At the LAK on r²SCAN geometries level, a Ga atom (bonded to 5 O at 1.91 to 1.99 Å) in amorphous InGaZnO4 of low density (5.53 g/cm³) (defect-free, quenched sample 2) (remark: such values missed their lab check; a learned potential made the glass) shows a ⁷¹Ga NMR quadrupolar coupling parameter C_Q of 15.7 MHz.
According to HSE06 on r²SCAN geometries, a Ga atom (bonded to 5 O at 1.90 to 2.07 Å) in a-Ga2O3 (defect-free, quenched sample 1) (remark: such values missed their lab check; a learned potential made the glass) has a ⁷¹Ga NMR quadrupolar coupling parameter C_Q of 7.0 MHz.